First-principles data

Compound; Symmetry; Method; ω_p [eV]; Root-mean-square Fermi velocity [×10⁵ m/s]; Product of electrical resistivity ρ and carrier mean free path λ [×10⁻¹⁶ Ω m²]; Lowest plasma frequency ω_p [eV]; Maximum Drude plasma frequency [eV]; Resistivity–mean free path product along the best axis [×10⁻¹⁶ Ω m²]
GaZn; C2/m; r²SCAN; 8.82; 13.4; 9.03; 8.10; 10.08; 7.19
Y3Cu2; P4/mbm; r²SCAN; 2.78; 2.69; 18.4; 2.71; 2.93; 17.1
B2CLu; Pbam; r²SCAN; 4.12; 5.92; 18.6; 3.39; 4.96; 13.0
Y2Ru5Zn5; Pmmm; r²SCAN; 4.62; 4.65; 11.4; 3.64; 5.27; 8.52